With PBE, we obtain for an atomically thin sheet of ScGe2SbS5 (remark: doubtful) an IP of 6.42 eV.